First-principles data

r²SCAN+rVV10 run on HgNb7S16(10-2) (P2/c, monoclinic) finished: surface formation energy = 0.33 J/m²